a-InGaZnO4 at a low density of 5.24 g/cm³, O atom (bonded to 1 In, 1 Ga and 1 Zn; 3.32 Å from the defect) at an O vacancy (charge 0; the missing O was bonded to 2 Ga and 1 Zn; nearest metals Ga at 1.6 Å, Ga at 1.7 Å, Zn at 2.6 Å, Ga at 3.3 Å and Zn at 3.5 Å); LAK on r2SCAN geometries (remark: such values missed their lab check; a learned potential made the glass); ¹⁷O NMR quadrupolar coupling parameter C_Q 5.44 MHz